{"compound": "monoclinic RbCsAg3AuAs2", "space_group": "Cm", "method": "DFT-r2SCAN", "remark": "doubtful", "mean electronic dielectric constant ε∞": 8.469, "mean long-wavelength refractive index": 2.910}
{"compound": "rhombohedral GaN", "space_group": "R3m", "method": "r²SCAN+D4", "mean electronic dielectric constant ε∞": 5.478, "mean long-wavelength refractive index": 2.341, "refractive index difference ne − no": 0.015, "experiment": "GaN (hexagonal, P63mc): electronic permittivity = 5.35 (298 K), refractive index = 2.4"}
{"compound": "trigonal Na2LiRhH6", "space_group": "P-3m1", "method": "DFT-r2SCAN", "mean electronic dielectric constant ε∞": 3.008, "mean long-wavelength refractive index": 1.734, "refractive index difference ne − no": 0.020}
{"compound": "monoclinic Li2AgPSe3S", "space_group": "Cm", "method": "DFT-r2SCAN", "mean electronic dielectric constant ε∞": 5.670, "mean long-wavelength refractive index": 2.381}
{"compound": "triclinic AgZn3InSe5", "space_group": "P1", "system": "lattice fixed to that of AgZn3InS5", "method": "DFT-PBEsol", "remark": "doubtful: a control may not isolate what it is meant to, or may not be quite as described", "mean electronic dielectric constant ε∞": 8.235}
{"compound": "orthorhombic NaCd2InSe2S2", "space_group": "Fmm2", "method": "DFT-PBEsol", "remark": "doubtful", "mean electronic dielectric constant ε∞": 6.041, "mean long-wavelength refractive index": 2.458}
{"compound": "orthorhombic CdSiAsP", "space_group": "I212121", "system": "lattice fixed to that of ZnSiAsP", "method": "DFT-PBEsol", "remark": "doubtful", "mean electronic dielectric constant ε∞": 11.83, "mean long-wavelength refractive index": 3.440}
{"compound": "triclinic Ba4Bi3SbO10", "space_group": "P1", "method": "DFT-r2SCAN", "mean electronic dielectric constant ε∞": 4.659, "mean long-wavelength refractive index": 2.158}
{"compound": "monoclinic PbZrO3", "space_group": "Cm", "method": "DFT-PBEsol", "mean electronic dielectric constant ε∞": 6.183, "mean long-wavelength refractive index": 2.486, "experiment": "PbZrO3 (Pbam): electronic permittivity = 4.8, refractive index = 2.16 (at 589 nm, least principal value)"}
{"compound": "orthorhombic Sr2HfS4", "space_group": "Pbam", "system": "uniaxial [010] strain of +0.5%", "method": "r²SCAN+D3(BJ)", "mean electronic dielectric constant ε∞": 5.378, "mean long-wavelength refractive index": 2.319}
{"compound": "rhombohedral LuC3O6H3", "space_group": "R3m", "method": "HLE16", "mean electronic dielectric constant ε∞": 2.699, "mean long-wavelength refractive index": 1.643, "refractive index difference ne − no": -0.022}
{"compound": "Li2ZnBr4", "space_group": "I-4", "method": "DFT-PBEsol", "mean electronic dielectric constant ε∞": 3.204, "mean long-wavelength refractive index": 1.790, "refractive index difference ne − no": 0.001}
{"compound": "orthorhombic CaGa2Se2Te2", "space_group": "Cccm", "method": "DFT-PBEsol", "remark": "doubtful", "mean electronic dielectric constant ε∞": 9.275, "lattice thermal conductivity (κxx + κyy + κzz)/3 at 300 K [W m⁻¹ K⁻¹]": 1.209, "average κL at 300 K (isotopically pure) [W m⁻¹ K⁻¹]": 1.222, "mean long-wavelength refractive index": 3.045}
{"compound": "orthorhombic ZrMo2O8", "space_group": "Pmn21", "system": "+0.8% (001) biaxial strain", "method": "r²SCAN+D3(BJ)-ATM", "mean electronic dielectric constant ε∞": 3.436, "mean long-wavelength refractive index": 1.854}
{"compound": "In3GaTeS3", "space_group": "Pm", "method": "DFT-PBEsol", "remark": "doubtful", "mean electronic dielectric constant ε∞": 12.82, "mean long-wavelength refractive index": 3.581}
{"compound": "monoclinic CsRbHfBr4I2", "space_group": "Cm", "method": "DFT-r2SCAN", "mean electronic dielectric constant ε∞": 3.326, "mean long-wavelength refractive index": 1.824}